DFT results

According to WC, Co at the Ni position (Co_{Ni}) in ScNi3 intermetallic [Pm-3m, No. 221] (doped with 16.7% cobalt) has a density of states within about 0.4 eV of the Fermi energy of 1.000 states/eV per atom, a near-EF spin polarization of -45.27 %, a net spin magnetic moment per cell of 2.102 μ_B and a largest local magnetic moment (spin contribution) of 1.110 μ_B. At the LDA level, a substitutional P atom (P_{C}) in rhombohedral graphite (C) [R-3m, No. 166] (-0.75% (0001) epitaxial strain, dopant fraction 1/32) shows a calculated maximum gap around the Fermi energy of 0.294 eV and a calculated E_gap (HOMO-LUMO) of 0.000 eV. When undoped C (phase not stated) is measured, the band gap is 5.3 eV.